According to DFT (LDA), SnGe12C3 in Pm, #6 has an average DOS within approximately ±0.4 eV of the Fermi level of 0.132 states/eV per atom.